- Al4Hf2ZrC6 [R3m, no. 160], neutral C-site vacancy (site 3 of 6), 52-atom host supercell, chemical potentials taken from the elemental phases: DFT (PBEsol) defect formation enthalpy ΔHf 0.9 eV
- BiSb3SeTe5, neutral Te vacancy (site 2 of 5) in a sheet, 20-atom cell, from the pure elements: r2SCAN meta-GGA (remark: doubtful: it includes the strain energy of another functional's geometry) defect formation enthalpy ΔHf 1.7 eV
- Hf2S3Se [Pm, no. 6], neutral native S interstitial, 24-atom host supercell, chemical potentials taken from the elemental phases: r²SCAN+D3(BJ)-ATM defect formation enthalpy ΔHf 1.4 eV
- In4Ga2PAs5 [Pmm2, no. 25], neutral As-site vacancy (site 2 of 5), 24-atom host supercell, chemical potentials taken from the elemental phases: DFT-LDA (remark: doubtful: it includes the strain energy of another functional's geometry) defect formation enthalpy ΔHf 2.6 eV
- Ca2Ni3AgSb4 [P-4m2, no. 115], neutral Ca-site vacancy, 30-atom host supercell, chemical potentials taken from the elemental phases: DFT (PBEsol) defect formation enthalpy ΔHf 3.2 eV
- Cd4ZnSeTe4 [Cm, no. 8], neutral Te-site vacancy (site 2 of 4), 30-atom host supercell, chemical potentials taken from the elemental phases: r²SCAN+rVV10 defect formation enthalpy ΔHf 2.8 eV
- TiTaMo2Al8 [Imm2, no. 44], neutral Al-site vacancy (next to 8 Al, 2 Mo, 1 Ta and 1 Ti), 36-atom host supercell, chemical potentials taken from the elemental phases: BLYP (remark: doubtful: it includes the strain energy of another functional's geometry) defect formation enthalpy ΔHf 0.5 eV
- La3Pt2NiIn3 [P31m, no. 157], neutral native In interstitial, 27-atom host supercell, chemical potentials taken from the elemental phases: SevenNet-l3i5 (machine-learned potential) defect formation enthalpy ΔHf 2.2 eV
- Li2CO3 [P63/mcm], neutral C vacancy, 36-atom cell, from the pure elements: MACE-MPA-0+D3(BJ) (machine-learned potential) defect formation enthalpy ΔHf 6.4 eV
- YZnPS, neutral P-on-S antisite in a sheet, 32-atom cell, from the pure elements: r2SCAN meta-GGA defect formation enthalpy ΔHf 3.4 eV
- Sr2ZnGa4Ge3 [P-4m2, no. 115], neutral Zn-on-Ge antisite defect (5-fold site), 30-atom host supercell, chemical potentials taken from the elemental phases: SOGGA11 (remark: doubtful: it includes the strain energy of another functional's geometry) defect formation enthalpy ΔHf 0.2 eV
- Hf3TiSSe7 [P3m1, no. 156], neutral Se-site vacancy (site 2 of 7), 36-atom host supercell, chemical potentials taken from the elemental phases: PET-OMAD-S+D3(BJ) (machine-learned potential) defect formation enthalpy ΔHf 3.4 eV
- RbAgI2 [I-4m2], neutral Ag vacancy, 36-atom cell, from the pure elements: r2SCAN meta-GGA defect formation enthalpy ΔHf 1.2 eV
- WSn3S5Se3 [Cm, no. 8], neutral W-on-Se antisite defect (site 2 of 3), 24-atom host supercell, chemical potentials taken from the elemental phases: r²SCAN+SOC (remark: doubtful: it includes the strain energy of another functional's geometry) defect formation enthalpy ΔHf 3.9 eV
- Zr2VS4Te2 [Cm, no. 8], neutral H interstitial, 27-atom host supercell, chemical potentials taken from the elemental phases: HSE06+D3(BJ) (remark: doubtful: it includes the strain energy of another functional's geometry) defect formation enthalpy ΔHf -0.6 eV
- Ti4VCrN6 [C2/m], neutral N vacancy (next to 1 Cr, 3 Ti and 2 V), 24-atom cell, from the pure elements: r2SCAN meta-GGA defect formation enthalpy ΔHf 2.5 eV
- CaPd6Cu6 [C2/m, no. 12], neutral Pd-site vacancy (site 2 of 3), 26-atom host supercell, chemical potentials taken from the elemental phases: HSE06 hybrid DFT (remark: doubtful: it includes the strain energy of another functional's geometry) defect formation enthalpy ΔHf 1.4 eV
- Y3IrPtAgIn3 [P3], neutral Ag-on-In antisite, 27-atom cell, from the pure elements: SevenNet-0 (machine-learned potential) defect formation enthalpy ΔHf 0.4 eV
- SrPdRhGe2 [I-4m2, no. 119], neutral Ge-on-Pd antisite defect, 25-atom host supercell, chemical potentials taken from the elemental phases: PET-MAD-S 1.6 (machine-learned potential) defect formation enthalpy ΔHf 1.5 eV
- In2Al2NAs3 [Amm2], neutral Al-on-As antisite (site 1 of 2), 32-atom cell, from the pure elements: r²SCAN+SOC (remark: doubtful: it includes the strain energy of another functional's geometry) defect formation enthalpy ΔHf 2.2 eV
- rubidium tellurate (Rb2TeO4) [I4/mmm, no. 139], neutral Rb-site vacancy, 35-atom host supercell, chemical potentials taken from the elemental phases: MACE-MPA-0 (machine-learned potential) defect formation enthalpy ΔHf 3.3 eV
- Hf2Zr2NbS10 [P3m1], neutral Hf vacancy (site 1 of 2), 45-atom cell, from the pure elements: HSE06+D3(BJ) (remark: doubtful: it includes the strain energy of another functional's geometry) defect formation enthalpy ΔHf 7.8 eV
- Ca5In2 [C2/c, no. 15], neutral In-site vacancy, 28-atom host supercell, In-rich regime: r2SCAN meta-GGA defect formation enthalpy ΔHf 2.5 eV
- Zr2MoB6 [P6/mmm, no. 191], neutral B-site vacancy, 27-atom host supercell, chemical potentials taken from the elemental phases: PET-OMat-S (machine-learned potential) defect formation enthalpy ΔHf 1.7 eV